Simulation summary

Calculations on a sheet of CoTe (P4/nmm) (4 layers) with r2SCAN+rVV10 yield a ⟨d_NN⟩ of 2.454 Å, a distance between the outermost atomic planes of 21.37 Å and an average interlayer spacing of 6.049 Å. Calculations on the (100) surface of TiAl3N4 (I4/mmm) (8.2 Å film) with r²SCAN yield a ⟨d_NN⟩ of 2.001 Å, a slab thickness between the outermost nuclei of 6.298 Å and a shortest interatomic contact of 1.975 Å.